Computed values

Q: What does r²SCAN give for an In atom (bonded to 6 O; 3.70 Å from the defect) at interstitial H (charge -1; as H on metal; nearest metals In at 1.8 Å, Zn at 2.1 Å, In at 2.6 Å, Zn at 2.8 Å and In at 3.0 Å) in amorphous multicomponent oxide with In, Ga and Zn cations in a mole ratio of 4:1:1 (remark: such values missed their lab check, which had only other elements; a learned potential made the glass; usually not the lowest form at this charge)?
A: The ¹¹⁵In quadrupolar coupling constant C_Q is -180 MHz and the EFG asymmetry parameter η is 0.49.

Task: estimate the r²SCAN ΔSCF on r²SCAN+rVV10 geometries result for a C atom (in a molecule with no bond to the surface; bonded to 3 H and C) of intact adsorbed acetic acid on α-Al2O3 (0001) (hydroxylated, bridging OH: 15.3 nm⁻²) (coverage = 0.73/nm2).
Answer: EB(C 1s) (adsorbate-free surface E_vac = 0, calibrated to one experimental line) 290.40 eV

Q: What does r²SCAN give for the 180° domain boundary on (21-30) in wurtzite CuI (IDB* model, kink interval 2½ cells, step mechanism: kink motion, biaxial strain (in the plane perpendicular to the polarization axis): -3%) (remark: not checked against measurements)?
A: The domain-to-domain polarization change, ΔP is 57.2 μC/cm2.

Task: estimate the PBEsol on HSE06 geometries result for interstitial O in 4H-carborundum (4H polytype, charge -1, spin 1/2, about Cs symmetry, nucleus: C with 4 Si at 1.88 to 1.90 Å, 3.6 Å from the atom with the most spin) (remark: this charge is never the stable one; probably depends on the cell's size).
Answer: ¹³C Fermi contact term a 31.4 MHz, ¹³C anisotropic hyperfine parameter b (A∥ = a + 2b) 0.27 MHz and spin-up minus spin-down electron count in the atom's Voronoi cell 0.007 electrons

Task: estimate the ωB97M-V//ωB97X-D3(BJ) result for the gas-phase dissociation Mo(NtBu)2⁻ → Mo(NtBu)⁻ + NtBu (remark: not checked against measurements).
Answer: reaction energy for dissociation at 0 K 5.15 eV

Task: estimate the rev-vdW-DF2 result for Ru(EtCp)2 adsorbed on Ru(0001) precovered with 0.6 (EtCp) per nm² (surface cell area 1.59 nm²).
Answer: minimum adsorbate–surface C–Ru distance 2.36 Å, minimum adsorbate–surface H–Ru distance 1.98 Å, longest C-C bond length in the adsorbate 1.53 Å, longest Ru–C bond in the adsorbed species 2.24 Å and adsorbate C–H bond length 1.14 Å

Q: What does LAK with a full core hole on r²SCAN geometries give for an O atom (neighbours Ga at 1.85 Å (which has 4 O), Ga at 1.86 Å (4 O), Ga at 1.88 Å (4 O)) in amorphous Ga2O3 (defect-free, quenched sample 2, 1 eV broadening, energy scale calibrated to ZnO's measured peak) (remark: not checked against measurements; a learned potential made the glass)?
A: The X-ray absorption cross-section σ at O K-edge peak 1 of 3 is 1.23 Mb, the O K-edge absorption cross section at the 2nd of 3 peaks is 0.76 Mb and the peak absorption cross section σ_peak at the oxygen K edge (3rd peak out of 3) is 0.78 Mb.

Q: What does r²SCAN + T-matrix and Boltzmann transport give for interstitial H in magnesium monoxide (defects of charge -1, ignoring scattering from mobile carriers) (remark: this method missed its lab check on dopants that give free carriers; the defect's scattering is probably a little low)?
A: The lattice thermal conductivity κL (300 K, 1e17 defects/cm³) is 53.8 W m⁻¹ K⁻¹, the lattice thermal conductivity (LTC) with 1 × 10^18 defects/cm^3 at T = 300 K is 53.6 W m⁻¹ K⁻¹, the lattice heat conductivity for 1 × 10¹⁹ defects per cubic centimeter at 300 K is 51.7 W m⁻¹ K⁻¹, the lattice thermal conductivity (LTC) with 1 × 10^20 defects/cm^3 at T = 300 K is 40.5 W m⁻¹ K⁻¹ and the κ_lat(300 K) at a defect concentration of 1×10²¹ cm⁻³ is 19.5 W m⁻¹ K⁻¹.

Task: estimate the r²SCAN result for an O atom (bonded to 2 In and 1 Zn; 3.53 Å from the defect) at an O vacancy (charge 0; the missing O was bonded to 3 In and 1 Ga; nearest metals In at 1.7 Å, In at 2.2 Å, Ga at 2.2 Å, In at 2.3 Å and Ga at 3.5 Å) in amorphous InGaZnO4 (a-InGaZnO4) (remark: such values missed their lab check; a learned potential made the glass; it may ionize in a larger cell).
Answer: NQCC C_Q for ¹⁷O 4.85 MHz and EFG asymmetry parameter η 0.48

Q: What does HSE06 give for a near-interface N-Si2 dangling bond in the Si4O5N2/Si(001) system (depth in a-Si4O5N2 = 3.7 Å, relative to interface 2) (remark: one site in one model)?
A: The net spin magnetic moment in charge state 0 is 1 Bohr magnetons, the d_min of the N atom (bond to Si, q = 0) is 1.727 Å, the IAO partial charge on N (charge state 0) is -0.78 e and the maximum Hirshfeld spin moment on a single atom (N), charge state 0 is 0.75 Bohr magnetons.

Task: estimate the r²SCAN+rVV10 result for polar orthorhombic (Pca21) ZrO2 with Si on 3.12% of the cation sites (zero pressure, one Zr31SiO64 SQS).
Answer: average Born effective charge of Si 4.39 e, average Born effective charge of Zr 5.37 e and average Born effective charge of O -2.67 e

Task: estimate the optB88-vdW//rev-vdW-DF2 result for Al(C2H5)3Cl(ads) → Al(C2H5)3(ads) + Cl(ads) on Al-terminated γ-TiAl(110) (remark: this method puts whole depositions too far uphill).
Answer: ΔE_rxn (species adsorbed separately) 0.13 eV

Q: What does HSE06 give for a B–vacancy defect pair (B_Si–V_Si) in elemental silicon (minimum-energy geometry along the jump path) (remark: a rival form or path lies close; the same calculation in r2SCAN missed its lab check)?
A: The P_min (q = 0), lowest principal value of the elastic dipole tensor Pij (P > 0 for expansion) is -26.3 eV, the intermediate eigenvalue of the elastic dipole tensor in charge state 0 (positive for lattice expansion) is -10.2 eV and the elastic dipole tensor, max. principal value (q = 0, > 0 for expansion) is -5.1 eV.

Q: What does rev-vdW-DF2 give for tBuNH2 adsorbed on bare NiAl(110) (molecular adsorption, coverage 1.08 nm⁻²) (remark: the same calculation in r2SCAN+rVV10 missed its lab check)?
A: The E_ads (negative for stable adsorption) is -1.12 eV.

Q: What does a mean-field microkinetic model on optB88-vdW//rev-vdW-DF2 (worse than guessing on published processes) give for thermal ALD of RuAl on Al-terminated RuAl(100) from Ru(acac)2(CO)2, then AlH(CH3)2 (doses: 10 Pa for 2 s then 100 Pa for 10 s, with 5 s purges, acac: acetylacetonate) (remark: this model missed its lab check; the model has no sink for the precursor's carbon, so any that stays limits growth; some by-products' volatility is assumed; no growth of RuAl, with solid C favoured; that may be false, as this functional puts deposition too far uphill)?
A: The net Al deposition per ALD cycle at 100 °C is 0.00 atoms/nm² and the net Ru deposition per ALD cycle at 100 °C is 0.00 atoms/nm².

Task: estimate the HSE06 ΔSCF on r²SCAN geometries result for an O atom (neighbours Zn at 1.84 Å (which has 3 O), Zn at 2.01 Å (5 O), In at 2.18 Å (6 O), In at 2.22 Å (6 O); 3.13 Å from the defect) at an O vacancy (charge +2; the missing O was bonded to 1 Ga and 2 Zn; nearest metals Zn at 2.4 Å, Zn at 2.5 Å, Ga at 2.7 Å, In at 2.9 Å and Ga at 3.4 Å) in amorphous multicomponent oxide with In, Ga and Zn cations in a mole ratio of 5:1:3 (remark: not checked against measurements; a learned potential made the glass; without the cell's charged background, about 0.2 eV higher per unit of positive charge).
Answer: O 1s core-level binding energy shift relative to the O average in the defect-free film 0.23 eV

Q: What does detailed balance with unit sticking on rev-vdW-DF2 give for the cyclopentadienyl complex [AlCp(CH3CH(CH2)CH3)2] on the (Al,Co)-terminated CoAl(110) facet (remark: this method missed its lab check on binding energies)?
A: The log10(k_des/s⁻¹) at 200 °C is -11.5, the log10(k_des/s⁻¹) at 300 °C is -5.8 and the log10(k_des/s⁻¹) at 400 °C is -1.9.

Task: estimate the RPBE result for interstitial C at the Σ9 (221)[1-10] symmetric tilt grain boundary in fluorite CoSi2 (one solute atom per 1.27 nm²) (remark: not checked against measurements).
Answer: ΔW_sep per solute atom (Rice-Wang), solute at the most stable site of either fracture surface, negative for embrittlement -0.84 eV

Q: What does scalar-relativistic r²SCAN give for the lanthanum–platinum neutral-atom pair in isolation (screened-to-unscreened ratio of the internuclear potential, for the lowest state found) (remark: not checked against measurements)?
A: The screening function of the repulsive pair potential at 0.4 Å is 0.0573, the screening function of the repulsive pair potential at 0.45 Å is 0.0450, the screening function of the repulsive pair potential at 0.5 Å is 0.0361, the screening function of the repulsive pair potential at 0.6 Å is 0.0239, the screening function of the repulsive pair potential at 0.7 Å is 0.0159 and the screening function of the repulsive pair potential at 0.8 Å is 0.0109.

Task: estimate the r²SCAN result for the 60 Zn atoms in amorphous Ga-Zn oxide (Ga:Zn = 1:5) (defect-free, quenched sample 1) (remark: not checked against measurements; a learned potential made the glass).
Answer: site-to-site standard deviation of the initial-state zinc 1s core-level shift 0.31 eV, lowest initial-state Zn 1s BE shift relative to the site average -0.60 eV and initial-state EB,max − ⟨EB⟩ for the Zn 1s level of these atoms 1.02 eV

Task: estimate the RPBE//rev-vdW-DF2 result for dissociation of adsorbed cyclo[C(CH)CHCHCHCH] into cyclo[C(C)CHCHCHCH]* and H* on Ir(211) (remark: not checked against measurements).
Answer: ΔE_rxn (species adsorbed separately) -0.47 eV

Task: estimate the ωB97X-D3(BJ) result for gaseous AlH(OEt) (name: ethoxohydridoaluminium).
Answer: stockholder (Hirshfeld) charge on Al 0.39 e, Hirshfeld net atomic charge of the lone H substituent at the central Al -0.14 e, sum of Hirshfeld atomic charges over the ethoxo ligand -0.25 e, Hirshfeld atomic spin population of aluminum 0.79, Hirshfeld atomic spin population of the lone hydrogen atom on the central aluminum 0.13 and ethoxy group spin population (Hirshfeld) 0.08

Task: estimate the r²SCAN+rVV10 result for the reaction N-H* + Si(nPr)Cl3 → N-Si(nPr)Cl2* + HCl (first ligand exchange) on β-Si3N4(0001) with 6.0 NH2 and 6.0 NH per nm² (1.50 nm² cell) (remark: other bonds change too).
Answer: ΔE_ZPE of the overall reaction, from separated reactants to separated products -0.12 eV

Task: estimate the r²SCAN result for the (100) 180° DW in the tetragonal phase of BaTiO3 (out-of-plane-polarized, biaxial in-plane strain ε∥ = -1.5%) (remark: not checked against measurements).
Answer: wall energy 22.5 mJ/m² and domain-to-domain polarization change, ΔP 97.2 μC/cm2

Q: What does r²SCAN+rVV10 give for a free-standing (110) slab of polar orthorhombic (Pca21) ZrO2 with 8 cation layers (c as the polar axis, uptake of 3 HF per surface in a 37 Å² cell) (remark: not checked against measurements; sensitive to the arrangement of H; the k-mesh can miss a band edge)?
A: The E_vac − E_VBM averaged over both surfaces is 7.90 eV, the electron affinity averaged over both surfaces is 3.37 eV and the calculated band gap Eg (counting any surface states) is 4.53 eV.

Q: What does LAK on r²SCAN geometries give for a Zn atom (bonded to 4 O at 1.92 to 2.01 Å) in amorphous multicomponent oxide with In, Ga and Zn cations in a mole ratio of 1:1:4 (quenched sample no. 4, free of defects) (remark: such values missed their lab check; a learned potential made the glass)?
A: The ⁶⁷Zn NQCC (C_Q) is 10.8 MHz.

Task: estimate the LAK on r²SCAN geometries result for an O atom (bonded to 2 In and 2 Zn; 3.28 Å from the defect) at interstitial H (charge +1; as a hydroxyl; nearest metals Zn at 2.4 Å, Zn at 2.5 Å, In at 2.6 Å, Zn at 2.7 Å and Zn at 3.0 Å) in amorphous In-Ga-Zn oxide (In:Ga:Zn = 1:3:2) (remark: such values missed their lab check; a learned potential made the glass).
Answer: NQCC C_Q for ¹⁷O 2.90 MHz

Task: estimate the r²SCAN result for the 10 O atoms (those within 4 Å of the defect) at interstitial H (charge -1; as H on metal; nearest metals Zn at 1.7 Å, Zn at 1.8 Å, In at 2.1 Å, Zn at 3.1 Å and Zn at 3.7 Å) in amorphous In-Zn oxide (In:Zn = 1:2) (remark: not checked against measurements; a learned potential made the glass; usually not the lowest form at this charge; without the cell's charged background, about 0.2 eV higher per unit of positive charge).
Answer: mean initial-state O 1s core-level shift (CLS) in binding energy vs. the same atoms without the defect -0.29 eV

Q: What does r²SCAN give for interstitial F in cubic trinickel aluminide (Pm-3m, #221) (HF/H2 atmosphere at 1 bar per gas, in the absence of compound formation) (remark: not checked against measurements; run without spin, though r2SCAN would give the crystal moments)?
A: The base-10 logarithm of the solid solubility of fluorine at 100 °C in atoms per matrix atom is -52.3, the base-10 logarithm of the solid solubility of fluorine at 400 °C in atoms per matrix atom is -31.1 and the base-10 logarithm of the solid solubility of fluorine at 800 °C in atoms per matrix atom is -21.2.

Q: What does ωB97X-D3(BJ) give for gaseous Ru(OH)2⁺ (quartet, cation of: dihydroxoruthenium) (remark: a ground state's spin is unsure)?
A: The stockholder (Hirshfeld) charge on Ru is 0.99 e, the Hirshfeld charge per hydroxo ligand is 0.00 e, the Hirshfeld atomic spin population of ruthenium is 2.52 and the spin population of each hydroxido ligand (Hirshfeld) is 0.24.

Task: estimate the harmonic transition-state theory on optB88-vdW//rev-vdW-DF2 result for BH3(ads) → BH2(ads) + H(ads) on Mo(110) at a B precoverage of 23.2 nm⁻² (surface cell area 1.12 nm²) (remark: the same calculation in rev-vdW-DF2 missed its lab check on clean surfaces' barriers).
Answer: 200 °C forward rate constant, log10(k/s⁻¹) 12.5, 300 °C forward rate constant, log10(k/s⁻¹) 12.6, 400 °C forward rate constant, log10(k/s⁻¹) 12.7 and log10 of the reactive sticking coefficient at 300 °C 0.0

Task: estimate the transition-state theory on r²SCAN+rVV10 result for the reaction O-Ru(C5H5)* + N2H4 → O-Ru(NHNH2)* + CpH (co-reactant's ligand exchange; following O-H* + RuCp2 → O-Ru(C5H5)* + CpH; the grafted Ru is bonded to one O and one OH of the surface) on α-cristobalite SiO2(101) with 4.9 single silanols per nm² (1.63 nm² cell) (remark: this method missed its lab check on barriers; a spin crossing wasn't calculated; the products lie above the transition state).
Answer: log10 r (r in s⁻¹ per free site), from the gas phase at 1 Torr and 400 °C 4.0, log10 of the rate constant in s⁻¹ from the adsorbed state at 100 °C -2.0, log10 of the rate constant in s⁻¹ from the adsorbed state at 200 °C 1.3, log10 of the rate constant in s⁻¹ from the adsorbed state at 300 °C 3.4 and log10 of the rate constant in s⁻¹ from the adsorbed state at 400 °C 4.9